First-principles data

HF on aminated m-HfO2(001) (3.8 bridging NH2 and 3.8 bridging OH per nm²) (molecular adsorption, coverage 0.95 nm⁻²) was studied in ωB97M-V//r²SCAN+rVV10 (remark: not checked against measurements; the surface is metastable, as it has a lower form; at best metastable, as a reacted form is lower in r2SCAN+rVV10), where its adsorption energy (negative if bound) equals -0.38 eV.
hydroxylated anatase TiO2(001) (4.7 terminal OH per nm²) with adsorbed MoF6 (molecular adsorption, coverage 0.78 nm⁻²) was studied in HSE06-D3//r²SCAN+rVV10 (remark: not checked against measurements; the real surface's reconstruction is left out; at best metastable, as a reacted form is lower in r2SCAN+rVV10), where its adsorption energy (negative if bound) equals -1.12 eV.
SiHMe3 adsorbed on bare α-Al2O3(0001) (molecular adsorption, coverage 0.73 nm⁻²) was studied in RPBE-D3//r²SCAN+rVV10 (remark: not checked against measurements; at best metastable, as a reacted form is lower in r2SCAN+rVV10), where its adsorption energy (negative if bound) equals -0.96 eV.
Within rev-vdW-DF2//r²SCAN+rVV10, octafluorocyclobutane adsorbed on Si(110), with one H on each top Si atom (molecular adsorption, coverage 0.80 nm⁻²) (remark: not checked against measurements) is found to have an adsorption energy (negative if bound) of -0.24 eV.
Within CCSD(T)-corrected RPA+rSE//r²SCAN+rVV10, adsorbed PH3 on alpha-cristobalite SiO2(101), 4.9 single SiOH/nm² (molecular adsorption, coverage 0.61 nm⁻²) (remark: not checked against measurements) is found to have an adsorption energy (negative if bound) of -0.30 eV.
MoOF4/Mo(110) was studied in RPBE//rev-vdW-DF2 (remark: the same calculation in rev-vdW-DF2 missed its lab check), where its adsorption energy (negative if bound) equals -2.01 eV and its formation energy (against Mo(s), HF(g), H2O(g) and H2(g)) equals -3.27 eV.
CO on Si0.5Ge0.5(100) with Si–OH and Ge–H on every dimer, arranged on alternate sides of the row (molecular adsorption, coverage 0.82 nm⁻²) was studied in RPBE-D3//r²SCAN+rVV10 (remark: not checked against measurements; one random arrangement of the alloy; at best metastable, as a reacted form is lower in r2SCAN+rVV10), where its adsorption energy (negative if bound) equals -0.21 eV.
NH3 on Ru(0001) with 2.0 preadsorbed CH2CHCHCH2 per nm² (simulation cell of 1.02 nm² in the surface plane) was studied in RPBE//rev-vdW-DF2 (remark: the same calculation in rev-vdW-DF2 missed its lab check on clean surfaces), where its adsorption energy (negative if bound) equals -0.19 eV and its change in adsorption energy from the clean surface (positive if weaker) equals 0.45 eV.
Within r²SCAN+rVV10, Hf(NEtMe)4 adsorbed on amorphous Si3N4 with 4.3 NH2 and 4.3 NH per nm² (molecular adsorption, coverage 0.43 nm⁻²) (remark: not checked against measurements; partly dissociated, with a bond stretched by over 18%; one small patch, and a learned potential made the glass; the surface is metastable, as it has a lower form; a bond of the surface opens) is found to have an adsorption energy (negative if bound) of -1.40 eV.
cyclo-CH2CH2CH2CH2CH2 adsorbed on Ir(211) was studied in optB88-vdW//rev-vdW-DF2 (remark: the same calculation in rev-vdW-DF2 missed its lab check), where its adsorption energy (negative if bound) equals -0.81 eV and its formation energy (against CH4(g) and H2(g)) equals 2.67 eV.